Relaxed structures from a DFT study of Ce in place of Hf at the 180° domain wall on (010) in polar orthorhombic (Pca21) Hf0.5Zr0.5O2

They can include metastable forms and reference structures, such as a clean host or a free molecule. Learned potentials proposed many of the starting structures, and made any amorphous part.

The defect with the wall at one place (CeHf35O144Zr36), relaxed in r2SCAN+rVV10:
216
Lattice="5.0629 5.2509 0 -5.0629 5.2509 0 -0.0001 0.0004 45.5355" pbc="T T T"
O 1.214 3.772 -0.004
O -1.296 4.101 0.022
O 3.767 4.101 0.022
O -3.855 6.319 0.023
O 1.208 6.319 0.023
O 1.214 9.023 -0.004
Hf 0.002 2.556 1.21
Zr -2.49 5.345 1.234
Zr 2.573 5.345 1.234
Hf 0.002 7.806 1.21
O 1.729 1.954 2.241
O 1.729 7.205 2.241
O -0.798 6.058 2.279
O 4.265 6.058 2.279
O -0.874 3.464 2.802
O -0.874 8.715 2.802
O -3.407 4.546 2.85
O 1.656 4.546 2.85
Zr -2.595 2.797 3.885
Zr 2.467 2.797 3.885
Hf -0.066 5.131 3.902
Hf -0.066 10.382 3.902
O -1.308 1.455 4.898
O -3.854 6.477 4.896
O 1.209 6.477 4.896
O -1.308 6.706 4.898
O 1.21 3.86 5.257
O -1.304 4.071 5.255
O 3.758 4.071 5.255
O 1.21 9.111 5.257
Hf -0.053 2.492 6.248
Hf -0.053 7.743 6.248
Zr -2.583 5.435 6.255
Zr 2.48 5.435 6.255
O 1.767 1.977 7.232
O 1.767 7.228 7.232
O -0.754 5.998 7.258
O 4.309 5.998 7.258
O -0.762 3.373 7.936
O -0.762 8.623 7.936
O -3.303 4.603 7.963
O 1.76 4.603 7.963
Zr -2.597 2.814 8.936
Zr 2.466 2.814 8.936
Hf -0.066 5.11 8.943
Hf -0.066 10.361 8.943
O 1.195 1.248 9.917
O -1.322 1.428 9.919
O 1.194 6.499 9.917
O -1.322 6.679 9.919
O 1.197 3.873 10.312
O -1.319 4.054 10.311
O 3.744 4.053 10.311
O 1.197 9.125 10.313
Hf -0.068 2.483 11.278
Zr -2.598 5.439 11.285
Zr 2.464 5.439 11.286
Hf -0.068 7.734 11.278
O 1.762 1.979 12.26
O -0.758 5.992 12.287
O 4.305 5.992 12.286
O 1.763 7.23 12.26
O -0.757 3.364 12.976
O -3.299 4.607 13.003
O 1.763 4.606 13.003
O -0.756 8.614 12.976
Zr -2.602 2.814 13.969
Zr 2.462 2.813 13.969
Hf -0.071 5.107 13.976
Hf -0.07 10.359 13.975
O 1.189 1.246 14.953
O -1.328 1.426 14.951
O 1.189 6.498 14.951
O -1.328 6.677 14.954
O 1.192 3.869 15.345
O -1.325 4.054 15.343
O 3.738 4.054 15.341
O 1.192 9.121 15.348
Hf -0.077 2.482 16.311
Zr -2.607 5.433 16.323
Zr 2.458 5.435 16.318
Hf -0.076 7.736 16.311
O 1.736 1.966 17.31
O -0.78 6.002 17.332
O 4.283 5.999 17.328
O 1.738 7.218 17.305
O -0.775 3.371 17.997
O -3.303 4.604 18.037
O 1.746 4.598 18.024
O -0.77 8.625 17.996
Zr -2.597 2.796 19.002
Zr 2.475 2.808 18.997
Hf -0.066 5.104 18.997
Hf -0.065 10.37 19.013
O -1.316 1.446 20.006
O 1.189 6.465 20.022
O -1.324 6.689 20.012
O -3.869 6.477 20.052
O 3.731 4.102 20.343
O 1.192 3.816 20.358
O -1.316 4.073 20.368
O 1.187 9.071 20.358
Hf -0.094 2.51 21.373
Zr -2.593 5.409 21.367
Zr 2.41 5.401 21.383
Hf -0.094 7.739 21.369
O -0.991 6.111 22.504
O 3.924 6.263 22.513
O 1.463 7.053 22.537
O 1.466 1.733 22.588
O -3.256 4.376 22.941
O -0.929 8.717 22.897
O -0.77 3.456 23.011
O 1.677 4.482 22.985
Zr -2.435 2.659 24.016
Ce -4.968 5.27 24.028
Zr 2.581 2.713 24.074
Hf 0.03 5.21 24.063
O -1.221 6.737 25.24
O 1.236 3.726 25.265
O 3.763 4.125 25.32
O -1.252 4.183 25.306
O 1.263 6.37 25.316
O 1.311 8.911 25.298
O -1.28 1.506 25.384
O -3.742 6.483 25.461
Hf -0.034 2.727 26.54
Zr 2.446 5.151 26.54
Hf -0.051 7.943 26.504
Zr -2.589 5.111 26.569
O -1.775 3.308 27.571
O 0.745 4.461 27.588
O -1.782 8.534 27.554
O 0.729 9.715 27.565
O 0.809 7.051 28.114
O 0.773 1.821 28.174
O 3.325 5.942 28.186
O -1.717 5.959 28.171
Hf 0.004 0.122 29.215
Hf 0.009 5.378 29.224
Zr -2.531 7.71 29.205
Zr 2.539 7.696 29.207
O 1.247 3.805 30.216
O -1.267 4.023 30.213
O 3.792 4.022 30.215
O 1.246 9.049 30.205
O -1.272 1.385 30.581
O -3.819 6.43 30.584
O 1.243 6.437 30.574
O -1.271 6.64 30.572
Hf -0.01 2.758 31.565
Zr -2.544 5.064 31.57
Zr 2.519 5.065 31.573
Hf -0.012 8.013 31.564
O -1.836 3.268 32.549
O -1.835 8.521 32.55
O 0.686 4.502 32.577
O 0.686 9.752 32.576
O 0.685 1.876 33.257
O -1.834 5.897 33.28
O 3.228 5.895 33.284
O 0.687 7.125 33.252
Hf -0.012 0.135 34.261
Hf -0.012 5.387 34.26
Zr -2.545 7.685 34.253
Zr 2.519 7.685 34.252
O 1.241 3.816 35.239
O -1.275 4 35.236
O 3.788 3.999 35.237
O 1.241 9.067 35.238
O -1.278 1.374 35.63
O -3.825 6.441 35.628
O 1.237 6.442 35.627
O -1.279 6.625 35.628
Hf -0.015 2.76 36.597
Zr -2.548 5.058 36.604
Zr 2.515 5.058 36.603
Hf -0.016 8.011 36.597
O -1.839 3.271 37.586
O 0.682 4.496 37.614
O -1.839 8.522 37.586
O 0.683 9.747 37.613
O 0.67 1.873 38.289
O -1.851 5.894 38.315
O 3.212 5.894 38.315
O 0.67 7.124 38.289
Hf -0.033 0.128 39.292
Hf -0.033 5.379 39.292
Zr -2.566 7.688 39.284
Zr 2.497 7.688 39.285
O 1.221 3.8 40.294
O -1.293 4.012 40.292
O 3.77 4.012 40.293
O 1.221 9.051 40.294
O -3.844 6.414 40.65
O 1.218 6.414 40.65
O -1.298 1.396 40.652
O -1.298 6.647 40.652
Hf -0.02 2.74 41.638
Hf -0.02 7.991 41.638
Zr -2.553 5.074 41.656
Zr 2.51 5.074 41.656
O -1.734 3.331 42.703
O -1.734 8.582 42.703
O 0.796 4.4 42.753
O 0.796 9.651 42.753
O 0.708 1.81 43.266
O -1.819 5.919 43.305
O 3.244 5.92 43.306
O 0.708 7.061 43.267
Zr 2.395 2.529 44.304
Hf -0.095 5.315 44.329
Hf 4.968 5.315 44.329
Zr 2.396 7.78 44.304
O -1.308 1.554 45.523
O -1.308 6.805 45.523

The defect with the wall at one place (CeHf35O144Zr36), relaxed in r2SCAN+rVV10:
216
Lattice="5.0629 5.2509 0 -5.0629 5.2509 0 -0.0001 0.0004 45.5355" pbc="T T T"
O -1.299 4.102 0.024
O 3.764 4.102 0.024
O -3.854 6.321 0.026
O 1.209 6.321 0.026
Hf 0.001 2.559 1.213
Zr -2.489 5.348 1.237
Zr 2.575 5.348 1.237
Hf 0.001 7.81 1.213
O 1.73 1.96 2.24
O 1.73 7.211 2.24
O -0.798 6.064 2.279
O 4.265 6.064 2.279
O -0.876 3.471 2.8
O -3.41 4.551 2.849
O 1.653 4.551 2.85
O -0.877 8.722 2.8
Zr -2.596 2.803 3.886
Zr 2.466 2.803 3.886
Hf -0.067 5.137 3.904
Hf -0.067 10.388 3.904
O -1.307 1.461 4.896
O -3.854 6.484 4.893
O 1.209 6.484 4.893
O -1.307 6.712 4.896
O 1.209 3.866 5.256
O -1.306 4.076 5.254
O 3.757 4.076 5.254
O 1.209 9.118 5.255
Hf -0.052 2.498 6.248
Hf -0.052 7.749 6.248
Zr -2.582 5.441 6.254
Zr 2.48 5.441 6.254
O 1.769 1.985 7.229
O 1.769 7.236 7.229
O -0.752 6.003 7.255
O 4.311 6.003 7.255
O -0.76 3.379 7.934
O -0.76 8.63 7.934
O -3.302 4.609 7.96
O 1.761 4.609 7.961
Zr -2.595 2.821 8.935
Zr 2.467 2.821 8.934
Hf -0.065 5.117 8.942
Hf -0.065 10.368 8.942
O 1.197 1.256 9.911
O -1.319 1.434 9.913
O 1.197 6.506 9.912
O -1.319 6.685 9.914
O 1.198 3.881 10.309
O -1.318 4.059 10.307
O 3.745 4.059 10.307
O 1.198 9.132 10.309
Hf -0.065 2.489 11.275
Zr -2.596 5.447 11.282
Zr 2.467 5.446 11.282
Hf -0.065 7.74 11.275
O 1.77 1.988 12.251
O -0.751 5.996 12.279
O 4.313 5.996 12.277
O 1.77 7.239 12.252
O -0.752 3.369 12.972
O -3.295 4.614 12.999
O 1.769 4.614 12.999
O -0.751 8.62 12.973
Zr -2.599 2.822 13.965
Zr 2.464 2.82 13.965
Hf -0.068 5.113 13.973
Hf -0.068 10.363 13.971
O 1.193 1.256 14.938
O -1.325 1.429 14.938
O 1.193 6.508 14.939
O -1.324 6.68 14.944
O 1.194 3.881 15.341
O -1.323 4.056 15.338
O 3.74 4.054 15.337
O 1.194 9.133 15.342
Hf -0.069 2.484 16.302
Zr -2.603 5.445 16.313
Zr 2.466 5.446 16.31
Hf -0.069 7.739 16.303
O 1.767 1.988 17.28
O -0.757 5.998 17.311
O 4.317 5.986 17.298
O 1.768 7.237 17.278
O -0.758 3.37 17.994
O -3.292 4.621 18.039
O 1.763 4.611 18.028
O -0.748 8.619 18.004
Zr -2.609 2.82 18.994
Zr 2.469 2.82 18.992
Hf -0.071 5.102 18.99
Hf -0.075 10.369 19.012
O -1.336 1.429 19.933
O 1.191 1.266 19.99
O 1.178 6.507 19.96
O -1.331 6.671 19.979
O 1.195 3.866 20.372
O -1.316 4.04 20.37
O 3.732 4.054 20.361
O 1.194 9.135 20.387
Hf -0.079 2.491 21.331
Zr -2.573 5.445 21.336
Zr 2.418 5.437 21.337
Hf -0.063 7.72 21.338
O -0.74 5.96 22.338
O 4.2 6.026 22.256
O 1.662 1.865 22.436
O 1.728 7.204 22.356
O -0.816 8.565 23.001
O -0.684 3.313 23.086
O -3.127 4.521 23.051
O 1.792 4.577 23.074
Ce 0.013 10.43 24.006
Zr -2.537 2.775 24.072
Zr 2.483 2.805 24.095
Hf -0.033 5.114 24.066
O 1.244 6.467 25.078
O -1.256 6.686 25.058
O -1.302 1.505 25.185
O -3.763 6.541 25.195
O 1.22 3.868 25.441
O -1.269 4.1 25.431
O 3.744 4.019 25.494
O 1.282 9.065 25.466
Hf -0.045 7.755 26.438
Hf -0.029 2.539 26.49
Zr -2.534 5.404 26.498
Zr 2.489 5.422 26.476
O 1.651 7.151 27.529
O 1.649 1.899 27.579
O -0.858 6.106 27.563
O 4.188 6.107 27.588
O -0.811 3.467 28.075
O -3.318 4.567 28.122
O 1.728 4.563 28.107
O -0.768 8.686 28.085
Zr -2.477 2.709 29.126
Zr 2.611 2.725 29.131
Hf 0.031 10.439 29.149
Hf 0.026 5.188 29.158
O 1.235 3.697 30.339
O -1.275 6.723 30.347
O 1.237 8.94 30.346
O -1.282 1.481 30.35
O -1.278 4.178 30.381
O 3.788 4.187 30.381
O -3.836 6.394 30.398
O 1.232 6.396 30.377
Hf -0.071 2.69 31.567
Zr -2.645 5.145 31.595
Zr 2.418 5.152 31.595
Hf -0.075 7.944 31.572
O -1.801 3.287 32.599
O 0.725 4.437 32.635
O -1.806 8.539 32.594
O 0.725 9.685 32.641
O 0.792 1.781 33.164
O 3.33 5.948 33.21
O -1.733 5.95 33.207
O 0.798 7.027 33.156
Zr -2.549 7.698 34.242
Zr 2.516 7.698 34.243
Hf -0.013 0.112 34.262
Hf -0.014 5.361 34.26
O 1.224 3.786 35.256
O -1.292 4.018 35.254
O 3.771 4.018 35.253
O 1.224 9.036 35.257
O -1.293 1.385 35.613
O -3.84 6.422 35.612
O 1.222 6.421 35.609
O -1.293 6.636 35.611
Hf -0.032 2.749 36.607
Zr -2.564 5.059 36.614
Zr 2.498 5.06 36.613
Hf -0.032 7.999 36.606
O -1.841 3.272 37.598
O 0.679 4.487 37.624
O -1.842 8.522 37.597
O 0.679 9.738 37.624
O 0.676 1.862 38.285
O -1.845 5.897 38.311
O 3.218 5.897 38.311
O 0.677 7.112 38.284
Hf -0.037 0.123 39.297
Hf -0.037 5.374 39.297
Zr -2.57 7.686 39.29
Zr 2.493 7.686 39.29
O 1.216 3.796 40.299
O -1.298 4.011 40.297
O 3.764 4.011 40.297
O 1.216 9.046 40.299
O -1.302 1.394 40.654
O -3.848 6.411 40.652
O 1.215 6.411 40.652
O -1.301 6.645 40.654
Hf -0.025 2.737 41.643
Hf -0.025 7.988 41.643
Zr -2.557 5.073 41.661
Zr 2.505 5.073 41.661
O -1.74 3.328 42.704
O -1.74 8.579 42.704
O 0.79 4.4 42.754
O 0.79 9.651 42.754
O 0.707 1.809 43.269
O -1.82 5.917 43.308
O 3.242 5.917 43.308
O 0.707 7.059 43.269
Zr 2.394 2.529 44.308
Hf -0.094 5.315 44.334
Hf 4.968 5.315 44.334
Zr 2.394 7.78 44.308
O -1.306 1.556 45.523
O 1.21 3.775 45.529
O -1.306 6.807 45.524
O 1.21 9.026 45.53
